Calculated properties

Calculations on GaSb:Si (F-43m, N_Si = 5.5×10²⁰ cm⁻³, 3.12% of Ga sites) (periodically repeated neutral impurity, at the pure host's r2SCAN+rVV10 lattice constants, SOC not included) with DFT-r2SCAN (remark: the same calculation in HSE06 missed its lab check; the sampled k-points may miss some valleys) yield a shift of the absorption edge to higher energy in the dopant-free host with the same number of extra electrons in jellium of 0.587 eV, an optical effective mass for the same electron doping modelled by a uniform neutralising background instead of dopants of 0.170 m_e and a bare plasma frequency ω_p of the dopant-free host with equally many electrons in jellium of 2.11 eV.
With RPBE on rescaled r2SCAN geometries, we obtain for a free-standing [2-1-10] nanowire (d = 0.58 nm) of trigonal Pt₂Al₃ intermetallic (space group No. 164) (wire stoichiometry Al₄Pt₃, 7 atoms in the 1D unit cell, temperature 300 K, axial current flow) (remark: not checked against measurements; functionals differ widely on its moments) a ballistic quantum conductance at ΔE_F = -0.2 eV of 2.95 G₀, a ballistic quantum conductance at ΔE_F = -0.1 eV of 4.40 G₀, a ballistic quantum conductance at ΔE_F = +0.1 eV of 4.84 G₀ and a ballistic quantum conductance at ΔE_F = +0.2 eV of 4.05 G₀.
Calculations on substitutional oxygen on the carbon site neighboring substitutional magnesium on the silicon site in 4H-SiC (4H polytype, charge -1, spin 1/2, on the hexagonal site of C and the quasi-cubic site of Si, about Cs symmetry, nucleus: Si with 4 C at 1.88 to 1.90 Å, 2.72 Å from the atom with the most spin, mean of 2 alike) with DFT-HSE06 (remark: the isotropic part lacks core polarization) yield a ²⁹Si a_iso of -32.2 MHz and an axial component b of the ²⁹Si hyperfine tensor (A∥ = a + 2b) of -1.32 MHz.
Calculations on an O atom (bonded to 2 In and 2 Ga; 3.43 Å from the defect) at interstitial H (charge -1; as a hydroxyl; nearest metals Ga at 2.5 Å, Ga at 2.6 Å, In at 2.7 Å, In at 3.2 Å and Ga at 3.2 Å) in a-InGaO (In:Ga = 1:2) with LAK on r2SCAN geometries (remark: such values missed their lab check; a learned potential made the glass; metals trap two of the electrons, and in HSE06 such forms are almost never as stable as charge +1) yield a C_Q(¹⁷O) of -2.46 MHz.
Calculations on the etch step (*N)2(*NH)Si(NH2) + HF(g) → (*N)(*NH)SiF(NH2) + *NH (HF breaking the Si-N back bond (to *N)) on NH₂/NH-terminated a-Si₃N₄ (4.3 NH₂ nm⁻², 4.3 NH nm⁻²) (at the silicon atom originally bound to nitrogen at 1.71, 1.71, 1.81 and 1.85 Å, with the 1.85 Å bond being cleaved, 1.16 nm² slab model) with HSE06-D3(BJ)//r2SCAN+rVV10 (remark: r2SCAN+rVV10 missed its lab check on barriers; a higher saddle may lie on the way; its edge-sharing tetrahedra may be unusually reactive; one patch of a glass that a learned potential made; one site of one small amorphous model; the surface is metastable, as it has a lower form) yield an activation energy from the adsorbed state of 1.42 eV, an energy of the transition state with respect to the infinitely separated reactants of 0.53 eV, a backward barrier of 2.67 eV and an overall energy barrier (largest rise from any state to a later one) of 1.42 eV.
With LAK on r2SCAN geometries, we obtain for an H atom (neighbours Ga at 1.69 Å (which has 3 O), Zn at 1.76 Å (3 O); nearest O at 2.62 and 2.73 Å) at an O vacancy holding one H (charge 0; as H on metal; the missing O was bonded to 1 In, 1 Ga and 2 Zn; nearest metals Ga at 1.9 Å, Zn at 2.0 Å, Zn at 2.3 Å, In at 2.8 Å and Ga at 3.6 Å) in In-Ga-Zn oxide (amorphous, 1:3:6 metal atomic ratio) (remark: a learned potential made the glass; it may ionize in a larger cell; this form is never the stable one in HSE06) a spin-up minus spin-down s-electron count in the atomic PAW sphere of 0.004 electrons.
With ωB97X-D3(BJ), we obtain for the reactant complex of the gas-phase ligand exchange TiH3Br + SiH4 → TiH4 + SiH3Br (singlet) a r(Si–Br) for the bond made in the reaction of 4.29 Å and a MBO(Si–Br) for the bond formed during the reaction of 0.00.
With DFT-r2SCAN, we obtain for W-for-Cu substitution at the coincidence-site-lattice interface of θ-CuAl₂(001) (Al-terminated) and TaN(0001) (WC-type, Ta-terminated) (substitutional solute on the Cu sublattice at 2.9 Å from the interfacial plane, 1.08 nm² per solute, 3:15 supercell matching, rotation 15°, in-plane strain in TaN of 0.1% and -3.7%) (remark: not checked against measurements; an idealized interface, with no sites tried inside the TaN) an E_seg relative to a substitutional site in bulk CuAl₂ (negative if bound) of -0.57 eV.
Calculations on an O atom (bonded to 1 In, 1 Ga and 2 Zn; 2.80 Å from the defect) at interstitial H (charge -1; as a hydroxyl; nearest metals Zn at 2.3 Å, Zn at 2.4 Å, Ga at 2.7 Å, Zn at 2.9 Å and Ga at 3.0 Å) in In-Ga-Zn oxide (amorphous, 2:1:3 metal atomic ratio) with LAK on r2SCAN geometries (remark: such values missed their lab check; a learned potential made the glass; it may ionize in a larger cell; metals trap two of the electrons, and in HSE06 such forms are almost never as stable as charge +1; the sign means little, as η is near 1) yield a C_Q(¹⁷O) of -3.11 MHz.
Calculations on vacancy-assisted tungsten migration in cubic nickel silicide Ni₃Si (space group No. 221) (occupying the Ni lattice site, associated with a missing Ni atom) with PBEsol on r2SCAN geometries (remark: not checked against measurements; an upper bound; activation energies built on it missed their lab check) yield a barrier to long-range 3D migration of 0.97 eV and a highest saddle-point energy for solute jumps, relative to the most stable solute–vacancy pair of 0.75 eV.
With PBEsol ΔSCF on r2SCAN+rVV10 geometries, we obtain for a Hf atom (in C8H26HfN4; bonded to 4 N, and to 2 O of the surface) of reacted Hf(NMe2)4 (turned into C8H26HfN4 (with H2 from the slab, on O)) on hydroxylated (010) face of beta-Ga₂O₃ bearing 5.8 terminal and 5.8 bridging OH groups per square nanometer (coverage = 0.73/nm2) (remark: not checked against measurements; other products may be lower; less sure for a transition metal in a compound) a ΔE_b(Hf 4f7/2) with respect to Hf with 4 N nearest neighbors in gaseous Hf[N(CH3)2]4 of 1.09 eV.
Calculations on a substitutional tellurium dopant neighboring a substitutional germanium dopant in diamond cubic Si (total magnetic moment 0 μB for q = +2 and 1 μB for q = +1) with DD-r2SCAN yield a total mass-weighted distortion ΔQ (+2/+1) of 0.47 amu^½ Å and a largest shift in atomic position between the relaxed +2 and +1 charge states of 0.03 Å.